{"formula": "LiHFeAsO₅", "sg": "P1̄", "case": "Pb replacing Li (Pb_Li), 1-in-4 replacement", "xc": "r²SCAN", "remark": "not the ground state", "net spin magnetisation per cell [Bohr magnetons]": 19, "highest spin magnetic moment among all atomic sites [Bohr magnetons]": 4.049}
{"formula": "MoGaO₄", "sg": "I4₁md", "case": "neutral antisite Mo on the Ga sublattice (Mo_Ga), 36-atom supercell", "xc": "r²SCAN+D3(BJ)", "net spin magnetisation per cell [Bohr magnetons]": 9, "highest spin magnetic moment among all atomic sites [Bohr magnetons]": 1.190}
{"formula": "ZnBF₅", "sg": "C2/c", "case": "Ag replacing Zn (Ag_Zn), 1-in-4 replacement", "xc": "r²SCAN+D4", "net spin magnetisation per cell [Bohr magnetons]": 1, "highest spin magnetic moment among all atomic sites [Bohr magnetons]": 0.599}
{"formula": "CdAt₂", "sg": "R3̄m", "case": "neutral Cd vacancy (V_Cd) (site 1 of 2), 24-atom supercell", "xc": "rev-vdW-DF2", "remark": "doubtful", "net spin magnetisation per cell [Bohr magnetons]": 0.130, "highest spin magnetic moment among all atomic sites [Bohr magnetons]": 0.014}
{"formula": "MgAl2Se4", "sg": "I-4", "case": "Sb substituting for Se, 1 in 20", "xc": "GGA-PBEsol", "net spin magnetisation per cell [Bohr magnetons]": 1, "highest spin magnetic moment among all atomic sites [Bohr magnetons]": 0.316}
{"formula": "K₂FeO₆I", "sg": "Fm3̄m", "case": "neutral O vacancy (V_O), 40-atom supercell", "xc": "PBEsol+SOC", "remark": "not the ground state; doubtful: the moment doesn't fit the electron count, so bands are partly filled on this k-mesh", "net spin magnetisation per cell [Bohr magnetons]": 19.59, "highest spin magnetic moment among all atomic sites [Bohr magnetons]": 3.875, "magnitude of the largest atomic orbital magnetic moment [Bohr magnetons]": 0.028}
{"formula": "MgCd₂HgS₄", "sg": "I4̄2m", "case": "Ag replacing Mg (Ag_Mg), 1-in-4 replacement", "xc": "r²SCAN", "remark": "doubtful", "net spin magnetisation per cell [Bohr magnetons]": 0.333, "highest spin magnetic moment among all atomic sites [Bohr magnetons]": 0.065}
{"formula": "Cs₂InCl₅", "sg": "I4mm", "case": "Cd replacing In (Cd_In), 1-in-4 replacement", "xc": "LDA", "remark": "doubtful", "net spin magnetisation per cell [Bohr magnetons]": 0.499, "highest spin magnetic moment among all atomic sites [Bohr magnetons]": 0.072}
{"formula": "MnAlSi", "sg": "I4mm", "case": "Bi substituting for Si, 1 in 16", "xc": "N12-SX", "remark": "doubtful", "net spin magnetisation per cell [Bohr magnetons]": 0.250, "highest spin magnetic moment among all atomic sites [Bohr magnetons]": 0.082}
{"formula": "Ca2MgSe3", "sg": "Immm", "case": "As substituting for Se (site 2 of 2), 1 in 15", "xc": "r²SCAN", "net spin magnetisation per cell [Bohr magnetons]": 1, "highest spin magnetic moment among all atomic sites [Bohr magnetons]": 0.448}
{"formula": "Fr3HCl2", "sg": "P-3m1", "case": "Ba substituting for Fr (next to 3 Cl and 3 H), 1 in 12", "xc": "GGA-PBEsol", "remark": "doubtful: the moment doesn't fit the electron count, so bands are partly filled on this k-mesh", "net spin magnetisation per cell [Bohr magnetons]": 0.778, "highest spin magnetic moment among all atomic sites [Bohr magnetons]": 0.044}
{"formula": "Cs₂PoCl₂Br₄", "sg": "I4/mmm", "case": "Sb replacing Po (Sb_Po), 1-in-4 replacement", "xc": "N12", "net spin magnetisation per cell [Bohr magnetons]": 1.003, "highest spin magnetic moment among all atomic sites [Bohr magnetons]": 0.159}
{"formula": "Mg2Cd2S3Se", "sg": "Cm", "case": "neutral Mg vacancy (next to 3 S and 1 Se), 32-atom cell", "xc": "r²SCAN+rVV10", "net spin magnetisation per cell [Bohr magnetons]": 2, "highest spin magnetic moment among all atomic sites [Bohr magnetons]": 0.320}
{"formula": "ilmenite-type CdSnO₃", "case": "Ru replacing Cd (Ru_Cd), 1-in-8 replacement", "xc": "r²SCAN", "net spin magnetisation per cell [Bohr magnetons]": 0.073, "highest spin magnetic moment among all atomic sites [Bohr magnetons]": 0.074}
{"formula": "ordered Mg₀.₂₅Zn₀.₇₅O", "sg": "C2/m", "case": "Ni replacing Zn (Ni_Zn) (site 2 of 2), dopant: Ni, 8.33%", "xc": "GGA-PBEsol", "net spin magnetisation per cell [Bohr magnetons]": 2.03, "highest spin magnetic moment among all atomic sites [Bohr magnetons]": 1.548}
{"formula": "BaGa", "sg": "R3̄m", "case": "neutral O interstitial (Oᵢ), 28-atom supercell", "xc": "HSE", "remark": "doubtful: a hybrid seldom loses a moment, so this one has probably kept a false state from its start", "net spin magnetisation per cell [Bohr magnetons]": 0.000, "highest spin magnetic moment among all atomic sites [Bohr magnetons]": 0.025}